Simulation summary

Compound, Symmetry, Case, Functional, Remark, ΔE_f [eV]
trigonal Mo2NbTaC2, "P3m1, #156", "neutral missing C atom (VC) (next to 3 Mo and 3 Nb), 24-atom cell, from the pure elements", HSE06, doubtful: it includes the strain energy of another functional's geometry, 2.71